Computed values

PBEsol gives RbPb2I5 in I4/mcm (at 6 GPa) a volumetric change of -18.16 %.